Simulation summary

Cs₂TaBr₂Cl₂I₂ (Fmmm) by DFT-r2SCAN -> average Br nearest-neighbor distance 2.593 angstrom
PdNiIn3 (P-3m1), (10-10) surface, 3.8 Å film by DFT-r2SCAN -> avg. NN distance rNN 2.548 angstrom, slab thickness between the outermost nuclei 3.008 angstrom, shortest nearest-neighbor distance 2.338 angstrom
V₇Ru₅(010) slab (Cmmm), 12.6 Å film by DFT-PBEsol -> theoretical VBM–CBM gap 0.00 eV
B₅P₂AsSb₂ (C2) by DFT-HSE06 -> theoretical VBM–CBM gap 1.69 eV
InBiO₂(101̄0) slab (R3̄m), 8.7 Å film by r²SCAN+D3(BJ)-ATM -> E_vac − EF 3.73 eV
Ir₄Ni₄Pd (I4/mmm) by PET-OMat-S (machine-learned potential) -> heat of formation 0.06 eV per atom
Hf₂NbVN₄ (Cm) by OFR2 -> average DOS within approximately ±0.4 eV of the Fermi level 0.264 states/eV per atom
SrZn(001) slab (Pnma), 12.4 Å film by DFT-HSE06 -> E_vac − EF 2.70 eV
SrRuFeO₆(112̄0) slab (P312), 10.1 Å film by DFT-HSE06 -> net magnetization 0.44 μ_B/atom
TaSn₂(0001) slab (P6₄22), 7.4 Å film by r²SCAN-L -> E_vac − EF 4.18 eV
Sr₈Ca(101) slab (I4/mmm), 10.6 Å film by r²SCAN+rVV10 -> average DOS within approximately ±0.2 eV of the Fermi level 1.322 states/eV per atom
HfZrMoZn (F4̄3m) by DFT-HSE06 -> average DOS within approximately ±0.2 eV of the Fermi level 0.690 states/eV per atom, ⟨vF⟩ 4.351 10⁵ m/s